Computed values

## tantalum monoxide (#166)
vdW-DF3-opt1 results
lowest optical phonon at the zone centre (negative if imaginary): 178.5 cm⁻¹

## TaMo2AlB8 (#191)
PET-OMAD-S (machine-learned potential) results
shear modulus (Hill average): 148.6 GPa
Young's modulus (Hill average): 367.3 GPa
elastic constant C11: 536.5 GPa
elastic constant C12: 48.50 GPa
elastic constant C13: 123.5 GPa
elastic constant C33: 425.1 GPa

## P2Te2O7 (#12)
HSE06 hybrid DFT results
remark: doubtful
hole mass (harmonic mean over directions): 1.785 m_e

## MgAu2AgAl2 (#164)
GGA-PBEsol results
resistivity at 300 K: 7.8 μΩ cm

## monoclinic WO3 (P21/c), +3% uniaxial strain along [010]
HSE06 hybrid DFT results
remark: doubtful: the cells may differ in a second way, such as a distortion that only some of them made, so their differences needn't come from the stated change
lowest optical phonon at the zone centre (negative if imaginary): 32.56 cm⁻¹

## Ta3ZrVN5 (#156)
HISS results
theoretical band gap: 0.00 eV

## RbPbIrH6 (#216)
DFT-LDA results
formation energy: -0.24 eV/atom

## Sr2Ir3Cu (#166)
HISS results
density of states within about 0.2 eV of the Fermi level: 0.663 states/eV per atom

## Pt2AuZn (#25)
GGA-PBEsol results
density of states within about 0.2 eV of the Fermi level: 0.439 states/eV per atom
mean Fermi velocity: 5.956 10⁵ m/s
shear modulus (Hill average): 45.12 GPa
Young's modulus (Hill average): 126.2 GPa
Drude plasma energy (mean over directions): 5.778 eV
resistivity times mean free path, ρλ (mean over directions): 10.87 10⁻¹⁶ Ω m²

## K2Ca2PAs (#99)
GGA-PBEsol results
bulk modulus: 24 GPa

## MgCd3Se2S2 (#35)
DFT-LDA results
electron effective mass: 0.12 m_e

## 2H-silver aluminate
r2SCAN meta-GGA results
lowest optical phonon at the zone centre (negative if imaginary): 47.58 cm⁻¹
mean electronic relative permittivity: 5.311
long-wavelength refractive index (mean over directions): 2.304
birefringence (extraordinary less ordinary index): -0.099

## barium triselenide (#113)
r2SCAN meta-GGA results
static dielectric constant: 13.7

## lithium azide (#166)
GGA-PBEsol results
electron effective mass: 1.64 m_e

## Cd3Pt4Ga (#139)
PET-OMAD-S (machine-learned potential) results
volume: 16.2 Å³/atom

## HfTiB4 (Pmmm)
GGA-PBEsol results
resistivity at 300 K: 6.1 μΩ cm